Within PET-OMat-S (machine-learned potential), ZrCu3S4 in P-43m, #215 (at the lattice parameters of ZrAg3S4) is found to have a C11 of 36.84 GPa, a C12 of -5.69 GPa and a C44 of -4.36 GPa. Within MACE-MPA-0 (machine-learned potential), W2MoCo in R-3m, #166 is found to have a C11 of 223.1 GPa, a C12 of 285.0 GPa, a C13 of 175.4 GPa, a C33 of 372.4 GPa and a C44 of -179.2 GPa.